Simulation summary

[r2SCAN] Hf3Zr5N8 in P-3m1: net magnetization = 0.00 μ_B/atom
[r2SCAN] ordered ZnGe0.5Si0.5N2 in P2_1, no. 4 (remark: without LO-TO splitting): top zone-centre optical mode = 899 cm⁻¹
[r²SCAN+rVV10] InSnTe2(21-34) surface in R-3m, no. 166: surface energy per unit area = 0.41 J m⁻²
[Boltzmann equation in r²SCAN, with Li's mass set to 63.5] LiGaS2 in Pna21, temperature: 300, mass of: Li, mass: 63.5: relative coherence contribution to the lattice thermal conductivity at 300 K (BTE, r2SCAN, one element's mass changed) = 2.39 %, four-phonon scattering fraction for heat-carrying modes at 300 K from the Boltzmann transport equation with r2SCAN and an altered atomic mass for one element = 9.9 %, phonon mean free path at 50% cumulative lattice thermal conductivity at 300 K (BTE, r2SCAN, one element's mass changed) = 122.0 nm, lattice thermal conductivity along the a axis at 300 K from the Boltzmann transport equation in r2SCAN with the atomic mass of one element changed = 6.22 W/m-K, b-axis lattice thermal conductivity at 300 K (BTE, r2SCAN) with the atomic mass of one element changed = 6.01 W/m-K, c-axis lattice thermal conductivity at 300 K from the Boltzmann transport equation in r2SCAN with the atomic mass of one element altered = 6.86 W/m-K
[r2SCAN] hexagonal Laves phase MgIr2: formation energy = -0.32 eV/atom
[HSE06] Rb2SeS2 in Cmc2_1, no. 36: calculated minimum direct energy gap = 2.08 eV
[ensemble Monte Carlo (on r²SCAN's valleys corrected by HSE06, with an input set by hand)] RhAs2 in P2_1/c, no. 14, bands: hse06, direction: fastest, kelvin: 300, field: 100, length: 50, screening: 0.001 (remark: with an input chosen by hand, still rising where the simulation ends): electron v_d,max = 0.34 10⁷ cm/s
[r²SCAN+rVV10] Y5AuTe4 in I4/m, no. 87: calculated density = 6.67 g/cm3, E_hull (compound itself excluded from the hull) = 21 meV atom⁻¹, cohesive energy = 4.99 eV/atom, DOS at the Fermi level = 0.29 per eV per atom
[HSE06] TmCu3S3 in R-3, no. 148 (remark: 4f moments left out): net magnetization = 0.00 μ_B/atom
[PBEsol] D019 Ti3Ga: incompressibility = 127 GPa
[r²SCAN+rVV10] Bi3AsTe6 in R3m, no. 160: atomic volume = 33.2 Å³ per atom
[r²SCAN+rVV10] HfZn3(11-20) surface in P6_3/mmc, no. 194: E_vac − E_F = 4.50 eV
[r2SCAN] PrAgAs2 in Pnma, no. 62: λ_ep⟨(ħω)²⟩ with the r²SCAN functional = 51 meV², Allen-Dynes logarithmic average frequency ω_ln calculated with the r2SCAN functional = 14.2 meV
[harmonic phonons in HSE06 (as a correction to r²SCAN's)] ordered In0.5Al0.5BO3 in R-3, no. 148: HSE06 mean phonon frequency ⟨ω⟩ = 574 cm⁻¹, harmonic ZPVE at the HSE06 level = 106.8 meV atom⁻¹, minimum phonon frequency over cell-doubling q-points from HSE06 (negative values denote imaginary frequencies) = 123 cm⁻¹, phonon ω_max (HSE06) = 1439 cm⁻¹
[r²SCAN+U] alpha-VO(SO4): incompressibility = 51 GPa
[AMSET without the carriers' screening of phonons (r²SCAN's bands fitted to HSE06's, with spin-orbit coupling)] Sr5Bi2O2 in P4/mmm: relative contribution of polar optical phonons to electron scattering in the pure crystal at 900 K = 98 %, ratio of the maximum n-type power factor along the best axis to the worst-axis power factor at the same carrier concentration (AMSET, 900 K) = 4.6, AMSET-calculated best-axis power factor (PF) at 900 K, maximized over electron concentration = 8.2 μW/(cm K²), electrical conductivity at an electron concentration of 10¹⁹ cm⁻³ and 900 K (AMSET) = 32 S/cm, electron mobility at n = 10¹⁹ cm⁻³ and 900 K (AMSET) = 20 cm²/Vs
[r2SCAN] V3Au2 in I4/mmm, no. 139: current spin polarization (I_maj − I_min)/(I_maj + I_min) = 0.00 %, lowest intraband plasma frequency over all polarization directions = 2.75 eV, maximum plasma frequency over all directions = 4.07 eV, ρλ product = 13.2 10⁻¹⁶ Ω m², ρλ figure of merit along the optimum axis = 10.7 10⁻¹⁶ Ω m², worst-axis ρλ product = 24.2 10⁻¹⁶ Ω m²
[r2SCAN] Sm2TlH2(102) surface in I4/mmm, no. 139: surface energy per unit area = 1.09 J m⁻²
[Meep, on r²SCAN with the gap of HSE06] K4RuO4 in I4/m, no. 87: wire-grid polarisation extinction ratio for 365 nm light = 0.7 dB, wire-grid polarizer transmittance at 365 nm = 95 %
[r2SCAN] CaMgF4 in C2/c: calculated minimum direct energy gap = 7.94 eV
[r²SCAN+rVV10] Y3CBi in Cmmm: calculated E_gap = 0.00 eV
[r2SCAN] Ba2LaO3(105) surface in Immm, no. 71: surface energy per unit area = 0.46 J m⁻²
[Meep, on r²SCAN with the gap of HSE06] TmCrO3 in Pnma, no. 62: wire-grid polarisation extinction ratio for 193 nm light = 10.9 dB, wire-grid polarizer transmittance at 193 nm = 47 %
[HSE06, on the structure from r²SCAN] KCuTe in P63/mmc: optical dielectric constant ε_∞ calculated with HSE06 = 5.67
[r²SCAN+U, at 300 K with vibrations] double perovskite Ba2MnWO6: r2SCAN+U volume at 300 K including vibrational effects = 14.07 Å³ per atom
[r²SCAN+rVV10] AgAlGeSe4 in I-4, no. 82: incompressibility = 40 GPa
[r2SCAN] LaPd5(30-31) surface in P6/mmm, no. 191: surface energy per unit area = 1.45 J m⁻²
[r2SCAN] B2 CoGa(221) surface in Pm-3m, no. 221: surface energy per unit area = 1.84 J m⁻²
[r²SCAN, initial state alone] GaNb3O9 in Pmc2_1, no. 26, element: O: average O 1s binding energy in the initial-state approximation = 526.63 eV, range of initial-state O 1s binding energies across sites = 0.72 eV
[r²SCAN+rVV10] shandite-type Ni3In2S2(0001) surface, no spin: surface energy per unit area = 0.83 J m⁻²
[r2SCAN] β-ZrSi(101) surface in Cmcm, no. 63: E_vac − E_F = 4.13 eV
[r²SCAN+rVV10] ordered HgTe0.8S0.2 in P3m1, no. 156: shear modulus G = 11 GPa, elastic modulus = 30 GPa